First-principles data

With r²SCAN, we obtain for PdNiSn4 [P4/mmm] (at 6 GPa) a DOS near E$_F$ (about ±0.2 eV) of 0.364 states/eV per atom.
With PBEsol+D3(BJ), we obtain for Mg3Ga2O6 [R3m] an E$_{form}$ of -2.40 eV atom⁻¹.
Calculations on Ba1 Sr1 Zn1 [#216] with r²SCAN yield an E$_{form}$ of -0.01 eV atom⁻¹.
With HSE, we obtain for spinel magnesium indium selenide a calculated minimum direct energy gap of 1.775 eV.